First-principles data

formula; space group; system; measured; functional; remark; result
nickel(557) surface; No. 225; miscut from (111), without reconstruction; Ni (Fm-3m): work function 5.22 eV; LDA on rescaled PBEsol geometries; not checked against measurements; workfunction 5.3 eV
W; Im-3m; (901) surface, unreconstructed, vicinal to (100); W (bcc, Im-3m): work function 4.55 eV; RPBE on rescaled PBEsol geometries; not checked against measurements; workfunction 3.9 eV
RuTi(100) surface; No. 221; slab thickness 15.3 Å, surface cell 1×1, ions relaxed, plane spacing d = 1.53 Å at the cut, as-cut terminations Ti and Ru; -; r2SCAN meta-GGA; r2SCAN probably overstates the clean faces' magnetism; "workfunction (on the side cut with Ti outermost) 3.7 eV; workfunction (on the side cut with Ru outermost) 3.8 eV"
CuBe(100) surface; No. 221; slab thickness 16.0 Å, surface cell 1×1, ions relaxed, plane spacing d = 1.34 Å at the cut, as-cut terminations Cu and Be; -; r2SCAN meta-GGA; -; "workfunction (on the side cut with Cu outermost) 4.5 eV; workfunction (on the side cut with Be outermost) 3.9 eV"
iridium(430) surface; No. 225; miscut from (110), without reconstruction; Ir (fcc, Fm-3m): work function 5.27 eV (298 K); LDA on rescaled PBEsol geometries; not checked against measurements; workfunction 5.3 eV
aluminum nitride(112̄2) surface; No. 186; wurtzite structure, 18.4 Å slab, relaxed in the 1×1 cell, a corrugated cut whose sides interlock by 0.31 Å, with Al outermost on one side and N on the other; -; r2SCAN meta-GGA; may depend on the slab's thickness; "workfunction (on the side cut with Al outermost) 3.5 eV; workfunction (on the side cut with N outermost) 5.0 eV"
rhodium; No. 225; (7 7 -1) surface, miscut from (110), without reconstruction; -; RPBE on rescaled PBEsol geometries; not checked against measurements; workfunction 4.5 eV